Task: estimate the rev-vdW-DF2 result for the band of the Si-O stretch of OH bonded to Si (mixed with the bend of OH bonded to Si; motion of the slab's own bonds; one mode per cell) at the reacting site before the step O-Hf(OMe)3* + H2S → O-Hf(OMe)2(SH)* + MeOH (earlier: Hf(OMe)4 monomer binds at O-H and loses OMe as MeOH) on α-cristobalite SiO2(101) with 4.9 single silanols per nm² (1.6 nm² cell) (remark: such values missed their lab check in r2SCAN+rVV10).
Answer: harm. freq. 975 cm-1